Computed values

When Cl at the Σ7 (21-30)[0001] STGB in hcp Ru (substituting for Ru, 1.64 solute atoms per nm²) is calculated with DFT-r2SCAN, the nearest-neighbor Cl-Ru distance (shortest) is 2.23 Å, the Bader charge of the Cl solute is -0.54 e and the grain boundary expansion relative to the clean boundary, measured along the boundary normal is -0.01 Å.